First-principles data

* IrSi2 (space group Fm-3m, cubic): the relaxation of a second structure type (r2SCAN) calculated Kohn–Sham gap of the rutile phase 0.00 eV